DFT results

Formula	Symmetry	System	Functional	Remark	Result
NbTiZr₂N₄	I4/mmm, #139	-	rev-vdW-DF2	-	density of electronic states g(E) within roughly 0.2 eV on either side of the Fermi level 0.429 states/eV per atom
SnPtMn₂	F4̄3m, #216	-	DFT-PBEsol	not the ground state	density of electronic states g(E) within roughly 0.2 eV on either side of the Fermi level 0.940 states/eV per atom; average band velocity magnitude at E_F 1.306 10⁵ m/s; spin polarization near E_F 88.51 %; Voigt–Reuss–Hill shear modulus 34.46 GPa; modulus of elasticity (Hill average) 88.22 GPa; C11 73.99 GPa
platinum	P6₃/mmc, #194	-	DFT-PBEsol	-	density of electronic states g(E) within roughly 0.2 eV on either side of the Fermi level 1.753 states/eV per atom; average band velocity magnitude at E_F 3.365 10⁵ m/s
PbP	R3m	-	hybrid DFT (HSE06)	-	density of electronic states g(E) within roughly 0.2 eV on either side of the Fermi level 0.150 states/eV per atom
CaHfSb2	R3m	on the lattice of CaTiSb2	MS0	-	density of electronic states g(E) within roughly 0.2 eV on either side of the Fermi level 0.263 states/eV per atom; average band velocity magnitude at E_F 6.443 10⁵ m/s
Ti₂ZrYP₂	I4mm, #107	on the lattice of ScZrTi2P2	hybrid DFT (HSE06)	-	density of electronic states g(E) within roughly 0.2 eV on either side of the Fermi level 0.524 states/eV per atom
ordered WGe₀.₅Si₁.₅	Cm, #8	-	r²SCAN+SOC	-	density of electronic states g(E) within roughly 0.2 eV on either side of the Fermi level 0.082 states/eV per atom
HfMoNiSi2	I-4m2	on the lattice of HfCoNiSi2	HSE12	-	density of electronic states g(E) within roughly 0.2 eV on either side of the Fermi level 0.414 states/eV per atom
Sn₂Nb	I4/mcm, #140	-	OFR2	-	density of electronic states g(E) within roughly 0.2 eV on either side of the Fermi level 0.616 states/eV per atom
Pd₃Sc₂Mg	P4/mmm, #123	+3.6% uniaxial strain along [110]	DFT-PBEsol	doubtful	density of electronic states g(E) within roughly 0.2 eV on either side of the Fermi level 0.511 states/eV per atom
ErTeF	P4/nmm, #129	-	SOGGA	-	density of electronic states g(E) within roughly 0.2 eV on either side of the Fermi level 2.704 states/eV per atom; spin polarization near E_F -82.77 %; largest on-site spin moment 2.535 μB
AlZnRhIr	F4̄3m, #216	-2.4% biaxial strain in the (110) plane	DFT (LDA)	-	density of electronic states g(E) within roughly 0.2 eV on either side of the Fermi level 0.237 states/eV per atom; average band velocity magnitude at E_F 9.387 10⁵ m/s; ΔE vs. the undeformed cell 23.78 meV/atom; average in-plane normal stress (+ tensile, − compressive) -12.68 GPa